Computed values

Within r²SCAN+rVV10, HF-loaded (1.0 per nm²) GaN(0001) with 75 % F coverage relative to top-layer Ga (1.05 nm² surface cell) (remark: the polar slab has an unscreened field) is found to have a mean Bader charge (added F bonded to 3 Ga) of -0.77 e and a mean F-Ga bond length (added F bonded to 3 Ga) of 2.169 Å.